DFT results

Compound; Space group; Case; Method; Remark; Formation energy per atom [eV atom⁻¹]
trigonal YLuAg2Te4; P-3m1, trigonal; 2:2 superlattice; optB88-vdW; doubtful: it includes the strain energy of another functional's geometry; -0.90
rhombohedral Lu2SbBi; R-3m, rhombohedral; -; SOGGA11; doubtful: it includes the strain energy of another functional's geometry; -1.15
chalcopyrite MgSiP2; -; -; PET-MAD-S 1.6 (machine-learned potential); -; -0.53
monoclinic CoIrNiPtCu6; Pm, monoclinic; 1:1 superlattice; PET-OMat-S (machine-learned potential); -; 0.00